Task: estimate the PBEsol on r2SCAN geometries result for Ni diffusing by the vacancy mechanism in Mo₂N (space group I4₁/amd, #141) (substituting for Mo, as a complex with a vacant Mo site) (remark: the same calculation in r2SCAN missed its lab check; the host's order may not be its lowest; the perfect host can distort, which makes this less sure; may not be converged with the cell's size; a lower path may be missing).
Answer: activation energy of diffusion at a fixed vacancy concentration 2.68 eV

Q: What does DFT (r2SCAN) give for a Zn atom (bonded to 3 O; to 4 O without the defect; 2.41 Å from the defect) at an O vacancy (charge 0; the missing O was bonded to 1 In, 1 Ga and 1 Zn; nearest metals In at 1.7 Å, Ga at 1.7 Å, Zn at 2.4 Å, Ga at 3.0 Å and Zn at 3.7 Å) in InGaZnO₄ (amorphous, low density, 4.75 g/cm³) (remark: such values missed their lab check; a learned potential made the glass)?
A: The quadrupole coupling C_Q of ⁶⁷Zn is 48.3 MHz and the field-gradient asymmetry η is 0.35.

Q: What does B3LYP-D4/C-PCM with no outer waters give for Ge(C₆H₄O₂)(OH)₄²⁻ (aq) (octahedral, singlet, ligand bound by 2 phenolic O; ligand, in any protonation state: catecholate)?
A: The bond length from Ge to the ligand's phenolic O is 1.967 Å, the shortest bond length from Ge to hydroxide is 1.892 Å and the longest bond length from Ge to hydroxide is 1.907 Å.

Task: estimate the r2SCAN with HSE06 band edges result for C substituting for O in cubic SrTiO₃ (remark: a further charge may be stable).
Answer: highest stable charge 4 e and lowest stable charge -2 e

Q: What does ωB97M-V//ωB97X-D3(BJ) give for the gas-phase dissociation C6H5Cl → C6H4Cl (SMILES Clc1[c]cccc1) + H (parent molecule: chlorobenzene) (remark: not checked against measurements)?
A: The bond dissociation energy at 0 K is 4.91 eV.

Task: estimate the DD-PBE0 on HSE06 geometries result for Nb substituting for Hf in monoclinic HfO₂ (charge -1, spin 1, about C1 symmetry, nucleus: O with 3 Hf at 2.13 to 2.21 Å and 1 Nb at 2.22 Å, 2.22 Å from the atom with the most spin).
Answer: isotropic ¹⁷O hyperfine coupling a 1.43 MHz, axial ¹⁷O hyperfine coupling b (A∥ = a + 2b) -1.66 MHz, quadrupole coupling eQVzz/h of ¹⁷O -0.77 MHz and net spin on the atom (in its Voronoi cell) 0.063 electrons

Task: estimate the harmonic transition-state theory on rev-vdW-DF2 result for the reaction (EtCp)* → cyclo[C(CHCH3)CHCHCHCH]* + H* on Al/Co-terminated CoAl(110) (remark: this method missed its lab check on barriers).
Answer: log10 of the forward rate constant in s⁻¹ (200 °C) 11.1, log10 of the forward rate constant in s⁻¹ (300 °C) 11.3, log10 of the forward rate constant in s⁻¹ (400 °C) 11.5 and log10 of the backward rate constant in s⁻¹ (300 °C, per site at unit coverages) 6.5

Task: estimate the r2SCAN+rVV10 result for Co(CO)3(NO) adsorbed on bare TiN(100) (coverage 0.86 per nm², intact) (remark: partly dissociated, with a bond stretched by over 18%).
Answer: deformation energy of the surface 2.30 eV, deformation energy of the adsorbate 3.48 eV, interaction energy of the deformed adsorbate and surface -8.44 eV and nonlocal dispersion term of the adsorption energy -0.60 eV

Task: estimate the DFT (r2SCAN) result for a P interstitial in cubic BAs.
Answer: distance from the P atom to its nearest neighbour, B (charge +1) 1.76 Å, distance from the P atom to its nearest neighbour, B (charge 0) 1.79 Å and distance from the P atom to its nearest neighbour, B (charge -1) 1.85 Å

Q: What does DFT (r2SCAN) give for an In atom (neighbours O at 2.03, 2.07, 2.09 and 2.10 Å; nearest metal Zn at 3.23 Å; 2.64 Å from the defect) at interstitial H (charge +1; as a hydroxyl; nearest metals Zn at 2.5 Å, Zn at 2.6 Å, In at 2.6 Å, In at 2.6 Å and In at 2.8 Å) in amorphous InGaZnO_x (In/Ga/Zn molar ratio 5/1/6) (remark: such values missed their lab check, which had only other elements; a learned potential made the glass)?
A: The quadrupole coupling C_Q of ¹¹⁵In is -142 MHz and the field-gradient asymmetry η is 0.66.

Task: estimate the hybrid DFT (HSE06) result for interstitial H near the interface of ZrO2/SiO2 on Si(001) (6.5 Å into the Si from interface 1, the upper (001) face of Si against SiO2, bonded to 2 Si at charge +1, bonded to 1 Si at charge -1) (remark: one site in one model; a metastable level; its depth differs with its charge; this method missed its lab check).
Answer: transition level above valence band of Si (+1/0) 0.91 eV, transition level below conduction band of Si (+1/0) 0.22 eV, transition level above valence band of amorphous SiO2 (+1/0) 4.89 eV, transition level below conduction band of amorphous SiO2 (+1/0) 2.58 eV, transition level above valence band of amorphous ZrO2 (+1/0) 4.02 eV and transition level below conduction band of amorphous ZrO2 (+1/0) 1.05 eV

Q: What does PBEsol ΔSCF on r2SCAN+rVV10 geometries give for a C atom (bonded to H and 2 C, and to W of the surface; one of 3 alike) of intact adsorbed aniline on bare W(110) (coverage 0.88 per nm²) (remark: not checked against measurements)?
A: The core-level C 1s binding-energy shift (relative to C bonded to H and 2 C in gaseous aniline, 1.39 and 1.40 Å from its heavy neighbours, after adding the adsorbate-free surface's work function) is -0.72 eV.

Q: What does harmonic transition-state theory on rev-vdW-DF2 give for the reaction CCC* → C2* + C* on Si-terminated IrSi(011) (axes b < a < c) (remark: this method missed its lab check on barriers)?
A: The log10 of the forward rate constant in s⁻¹ (200 °C) is -5.0, the log10 of the forward rate constant in s⁻¹ (300 °C) is -1.8, the log10 of the forward rate constant in s⁻¹ (400 °C) is 0.5 and the log10 of the backward rate constant in s⁻¹ (300 °C, per site at unit coverages) is 5.9.

Q: What does HSE06 on r2SCAN geometries give for a Zn atom (bonded to 5 O at 2.01 to 2.15 Å) in a-In-Zn-O (cation ratio In:Zn = 1:3) (quenched sample no. 1, free of defects) (remark: such values missed their lab check; a learned potential made the glass)?
A: The quadrupole coupling C_Q of ⁶⁷Zn is 10.7 MHz.

Q: What does LAK + Boltzmann transport with a constant mean free path give for Ca₆Ag₁₆N (space group Im3̄m, #229) (crystal structure from r2SCAN) (remark: the same calculation in r2SCAN missed its lab check; the mean Hall coefficient's sign depends on the scattering that is assumed)?
A: The ordinary weak-field Hall coefficient at 295 K (negative if electron-like) is 9.44 ×10⁻¹⁰ m³/C.

Q: What does LAK on r2SCAN geometries give for an O atom (bonded to 1 In, 1 Ga and 1 Zn; 3.15 Å from the defect) at interstitial H (charge -1; as a hydroxyl; nearest metals Zn at 2.3 Å, Ga at 2.3 Å, Zn at 2.6 Å, Zn at 2.7 Å and In at 2.7 Å) in amorphous InGaZnO_x (In/Ga/Zn molar ratio 4/2/3) (remark: such values missed their lab check; a learned potential made the glass; metals trap two of the electrons, and in HSE06 such forms are almost never as stable as charge +1)?
A: The quadrupole coupling C_Q of ¹⁷O is 4.24 MHz.

Task: estimate the r2SCAN on r2SCAN+rVV10 geometries result for a free-standing (001) film of 6 cation layers cut from polar orthorhombic (Pca21) HfO2 (polar axis c, 1×2 cell, with 2 × (OH⁻ added on the positive face and H⁺ added on the negative face), doped with 1 Y for Hf and 1 interstitial H per 52 Å² cell, dopants in the outermost cation layer at the polarization's positive face) (remark: the same calculation in r2SCAN+rVV10 missed its lab check; includes a lasting rearrangement of the host with the dopants in the middle).
Answer: segregation energy from the film's middle (negative if favorable) -1.274 eV per Y

Task: estimate the ωB97X-D3(BJ) result for gaseous Ta(O)H (name: hydridooxotantalum) (remark: a ground state's spin is unsure).
Answer: harmonic wavenumber (mode 1 of 3 in ascending order) 549 cm-1, harmonic wavenumber (mode 2 of 3 in ascending order) 1041 cm-1 and harmonic wavenumber (mode 3 of 3 in ascending order) 1833 cm-1

Task: estimate the rev-vdW-DF2 result for the elementary step MoO* → Mo* + O* over the silicon-terminated (101̄1) facet of hexagonal MoSi₂ (remark: this method puts whole depositions too far uphill).
Answer: reaction energy (each species adsorbed separately) 0.44 eV

Q: What does r2SCAN+rVV10 give for the band of the O-H stretch of OH bonded to Si (one mode per cell) at the reacting site after the step O-H* + Hf(OMe)4 → O-Hf(OMe)3* + MeOH on low-cristobalite SiO₂(101) (single-silanol coverage: 4.9 nm⁻²) (cell covering 1.6 square nanometres) (remark: such values missed their lab check in r2SCAN+rVV10; the product may have lower forms)?
A: The harmonic wavenumber is 3807 cm-1, the anharmonic wavenumber (Morse estimate) is 3621 cm-1 and the harmonic wavenumber with D in place of H is 2772 cm-1.

Q: What does DFT (LDA) give for wz-GaN with a cation-site Sc concentration of 16.7% (biaxially strained (0%) (0001) film, single Ga₄₀Sc₈N₄₈ SQS, coherent polarization reversal through the layered hexagonal phase)?
A: The spontaneous polarization (half the charge switched along c) is 128.5 μC/cm².

Q: What does binary-encounter-Bethe (BEB) theory on Hartree-Fock orbitals with an ωB97M-V threshold give for gaseous Zn(CF3)2 (name: bis(trifluoromethyl)zinc) (remark: not checked against measurements)?
A: The peak total electron-impact ionization cross section is 10.8 Å² and the electron energy at the peak of the ionization cross section is 126 eV.

Q: What does LAK on r2SCAN geometries give for a Zn atom (bonded to 4 O at 1.93 to 2.10 Å) in amorphous InGaZnO_x (In/Ga/Zn molar ratio 2/1/2) (quenched sample no. 2, free of defects) (remark: such values missed their lab check; a learned potential made the glass)?
A: The quadrupole coupling C_Q of ⁶⁷Zn is -17.1 MHz.

Task: estimate the LAK on r2SCAN geometries result for an In atom (bonded to 6 O at 2.04 to 2.40 Å) in a-In-Ga-O (cation ratio In:Ga = 1:1) (quenched sample no. 2, free of defects) (remark: such values missed their lab check, which had only other elements; a learned potential made the glass).
Answer: quadrupole coupling C_Q of ¹¹⁵In -347 MHz